Computed values

AuPtScY [P4mm] by r²SCAN => volume per atom 20.3 Å³ per atom
CGaMnNb [P-3m1] by r²SCAN => C11 305 GPa, C12 89.9 GPa, C13 104 GPa, C33 274 GPa, C44 117 GPa, C14 -16.7 GPa
La4As2P [Cmcm] by r²SCAN+rVV10 => avg. Bader charge (La) 1.38 e, avg. Bader charge (As) -1.82 e, avg. Bader charge (P) -1.89 e
Al3Pd2U [P6/mmm] by r²SCAN => DOS at the Fermi level (SOC included) 0.40 per eV per atom
Al4La4O15SrTi [Pmma] by r²SCAN => volume per atom 11.1 Å³ per atom
CrPaSb2O8 [Cmmm] by HSE06 => maximum absolute site-projected moment within Cr spheres 2.56 μB
CH4AgClN2S [Pbca] by r²SCAN+rVV10 shifted to the HSE06 gap => real part of the refractive index for E ∥ a at 589 nm 1.85, refractive index n along [010] at λ = 589 nm 2.06, real part of the refractive index for E ∥ c at 589 nm 2.04
Mo3V4W4 [I4/mmm] by r²SCAN => DOS at the Fermi level (SOC included) 0.55 per eV per atom